Computed values

•N≡Ga2Al center near the Si$_3$N$_4$ interface with polar Al$_{0.25}$Ga$_{0.75}$N surfaces, 0.8 Å into the Al0.25Ga0.75N from interface 2, the N face, (000-1), of Al0.25Ga0.75N against Si3N4, total charge 0, reaction: N• + H2 → N-H + H; HISS (remark: one path at one site in one model; not checked against measurements); ΔE(∞), reactants and products each at infinite separation: -0.37 eV
outward diffusion of O at the Si-terminated hexagonal MoSi2(10-11) surface, 1.4 O atoms/nm², from its most stable site up to 2.15 Å deep to that on the surface; BEEF-vdW on rescaled rev-vdW-DF2 geometries (remark: not checked against measurements; a host atom moved far off its site; the saddle leads to a state with a displaced host atom; not the effective barrier, as the route passes a lower minimum that would trap the atom); energy of the saddle point relative to the starting site, without zero-point energy: 0.06 eV
beta-Ga2O3 [C2/m], Ti on Ga's site next to interstitial O, charge 0, spin 1/2, on the Ga site with 6 O at a mean 2.00 Å, about C1 symmetry, nucleus: Ga with 4 O at 1.83 to 1.90 Å, 2.38 Å from the atom with the most spin; PBEsol on HSE06 geometries (remark: this charge is never the stable one; the isotropic part lacks core polarization); ⁶⁹Ga isotropic hyperfine coupling: -26.5 MHz; Ga-69 dipolar hyperfine constant A$_{dip}$ (A∥ = A$_{iso}$ + 2A_dip): -0.43 MHz
TaN [P-6m2], I migration by the interstitial mechanism, at rest I takes a site of N and pushes that atom out, in the fastest direction, within the (001) plane, under 1 bar each of HI and H2, as if the solution stayed dilute and no compound formed; r²SCAN+rVV10 + harmonic transition-state theory on rescaled r²SCAN geometries and vibrations (remark: not checked against measurements; the small cell strains the interstitial, raising its energy; the small cell strains the saddle, raising its energy; one saddle of the network is mostly a move of host atoms, with an assumed prefactor; a lower path may have been missed); log10 permeability in atoms/(m·s) at 100 °C: -280.6; log10 permeability in atoms/(m·s) at 400 °C: -148.2; log10 permeability in atoms/(m·s) at 800 °C: -86.7
the reaction Si(CH3)3(OC(CH3)(CHC(CH3)(O)))* → acac* + Si(CH3)3* on Ni(111), acac: acetylacetonate; harmonic transition-state theory on optB88-vdW//rev-vdW-DF2 (remark: the same calculation in rev-vdW-DF2 missed its lab check on barriers); 200 °C forward rate constant, log10(k/s⁻¹): 0.0; 300 °C forward rate constant, log10(k/s⁻¹): 2.2; 400 °C forward rate constant, log10(k/s⁻¹): 3.7; log10 k$_b$ (s⁻¹ per site, unit coverages) at 300 °C: 3.9; common logarithm of the reaction probability per molecule striking the surface from the gas at 300 °C: -1.3
gaseous HfCl3(OiPr), name: trichloro(isopropoxo)hafnium; binary-encounter-Bethe (BEB) theory on Hartree-Fock orbitals with an ωB97M-V threshold (remark: not checked against measurements); electron-impact total ionization cross section (TICS) at 12 eV: 0.206 Å²; electron-impact total ionization cross section (TICS) at 15 eV: 1.89 Å²
isolated slab with 6 metal-atom layers built from bulk ferroelectric Pca21 HfO$_2$ in the (001) orientation, polar axis c, 1×2 cell, with 1 × (F⁻ added on the positive face and O replaced by F on the negative face) per 52 Å² cell; r²SCAN on r²SCAN+rVV10 geometries (remark: not checked against measurements); vacuum level offset ΔE$_{vac}$ (positive polar face minus negative polar face): 0.44 eV
Pt interstitial in hydrogenated amorphous silicon nitride (a-SiN:H, 20 at.% H), Fermi level at mid-gap; PBEsol on r²SCAN geometries (remark: not checked against measurements; the glass is a bond-switching model); minimum-energy charge state q: 0.00 e
added bromine atom in amorphous TiSi, in one cell, at the most stable site, with nearby atoms Ti 2.53, Ti 2.56, Ti 2.56, Ti 2.62, Ti 2.70, Ti 2.71, Ti 3.23 Å away; r2SCAN (remark: a most stable site has a host atom moved to another place, and a lower one may have been missed; a learned potential made the glass); lowest of the three local vibrational mode (LVM) frequencies of Br in the frozen host: 154 cm⁻¹; median of the three bromine vibration frequencies in the frozen-host approximation: 170 cm⁻¹; ν$_{max}$ of the three Br modes (host fixed): 218 cm⁻¹
reaction Ru(acac)2(CO)2* → Ru(acac)(CO)2* + acac* on Ru(10-15), acac: acetylacetonate; harmonic transition-state theory on RPBE//rev-vdW-DF2 (remark: the barrier may be far too high, as the path may not begin at the reactant's lowest pose; DFT didn't follow the whole path); 200 °C forward rate constant, log10(k/s⁻¹): 6.7; 300 °C forward rate constant, log10(k/s⁻¹): 7.8; 400 °C forward rate constant, log10(k/s⁻¹): 8.5
hexagonal La$_2$O$_3$, Zr dopant on a La site, charge 0, spin 1/2, about Cs symmetry, nucleus: La with 7 O at 2.37 to 2.78 Å, 3.53 Å from the atom with the most spin, mean of 2 alike; HSE06 (remark: hardly checked against measurements for such a metal; this charge is never the stable one; the isotropic part lacks core polarization); principal ¹³⁹La hyperfine coupling of smallest magnitude: -8.41 MHz; ¹³⁹La A-tensor principal component (intermediate in magnitude): -10.6 MHz; eigenvalue of the ¹³⁹La hyperfine interaction tensor with the largest absolute value: -11.7 MHz
the reaction NiCp(NO)* → Ni(NO)* + (Cp)* on Ni-terminated δ-Ni2Si(100) (axes b < a < c) precovered with 3.8 Cl per nm², 1.05 nm² cell; optB88-vdW//rev-vdW-DF2 (remark: the same calculation in rev-vdW-DF2 missed its lab check on clean surfaces' barriers; the barrier may be too high, as the path starts above the reactants' lowest state; the layer rearranges into a higher form than its reference, and a lower one may exist); E$_a$,app (from the gas-phase reactant): -1.40 eV; transition-state energy relative to that on the clean surface, both referenced to the gas phase: 0.42 eV
La,V-codoped polar orthorhombic HfO$_2$ (Pca2₁) with 3.12% La and 3.12% V on the cation sites, stress-free, one quasi-random Hf30LaVO64 cell; PBEsol (remark: not checked against measurements); a lattice parameter: 5.259 angstrom; unit-cell parameter b: 5.031 angstrom; cell length c: 5.060 angstrom
gaseous cyclohexanone; G0W0@ωB97X-D3(BJ)//ωB97X-D3(BJ); IE of occupied level 7, numbered from the top with degenerate levels merged: 14.3 eV; IE of occupied level 8, numbered from the top with degenerate levels merged: 14.6 eV; IE of occupied level 9, numbered from the top with degenerate levels merged: 15.3 eV; IE of occupied level 10, numbered from the top with degenerate levels merged: 15.7 eV; IE of occupied level 11, numbered from the top with degenerate levels merged: 15.9 eV; IE of occupied level 12, numbered from the top with degenerate levels merged: 16.4 eV
5-layer stack of H-MoTe2 in AbA BcB CaC AbA CaC stacking, sites lettered from the bottom, anions in capitals; r²SCAN+rVV10; lattice constant (fixed at the monolayer value): 3.536 angstrom
IrAl [Pm$\bar{3}$m], vacancy-mediated migration of Ti, on Al's site, paired with a vacancy of Al; RPBE on r²SCAN geometries (remark: the same calculation in r2SCAN missed its lab check); activation energy for diffusion with a frozen-in vacancy concentration: 3.10 eV